Simulation summary

## gaseous MoH2(HCOO)Cp
PW6B95-D3(BJ)//ωB97X-D3(BJ) results
remark: a ground state's spin is unsure
energy of the singlet relative to the triplet: -10.5 kJ/mol

## Zr on Cl's site in free-standing monolayer ZrNCl (β)
r2SCAN+rVV10 results
remark: a further charge may be stable
most stable charge with Fermi level in mid gap: 2 e